1. ZrSnP2I2 (Pm): MACE-MPA-0 (machine-learned potential) (remark: doubtful: it includes the strain energy of another functional's geometry) formation enthalpy -0.40 eV/atom
2. InGa2Bi3 (P3m1), at 1.5 GPa: GGA-PBEsol lattice constant a 4.509 angstrom, c lattice constant 11.11 angstrom, ρ_calc 7.481 g cm⁻³, average nearest-neighbour interatomic distance 2.736 angstrom, mean bond length between the Bi site and its 4 nearest neighbours 2.768 angstrom
3. CaB6 (Pm-3m), uniaxial [001] strain of -2.25%: r2SCAN meta-GGA E(ε) − E(0) 7.475 meV atom⁻¹, σ_uniaxial (tensile > 0) -10.55 GPa
4. AlBCO, 2D sheet: r2SCAN meta-GGA (remark: doubtful) ionization energy 4.29 eV
5. wurtzite CdSe (P63mc), +1% uniaxial strain along [0001]: GGA-PBEsol (remark: without LO-TO splitting) ω_max(Γ) 183 cm⁻¹
6. Sb2S3 (Pnma), uniaxial [010] strain of +0.75%: PBE0 calculated smallest direct gap 2.480 eV [lab value: unstrained Sb2S3 (Pnma): smallest direct gap = 1.72 eV (single crystal, optical absorption)]
7. SrCu2Sb2 (P4/nmm), (001) biaxial strain, ε = +1%: rev-vdW-DF2 volume per atom 23.6 A^3/atom
8. wurtzite GaN, (0001) biaxial strain, ε = +1%: GGA-PBE low-frequency dielectric constant 11.2 [lab value: unstrained GaN (2H, P63mc): static permittivity = 9.9 (300 K)]